Calculated properties

Hf2TiSnO8 [Immm, no. 71] / optB88-vdW (remark: doubtful: it includes the strain energy of another functional's geometry) / mixing energy relative to HfTiO4 and HfSnO4 in the Cmmm structure 15.58 meV atom⁻¹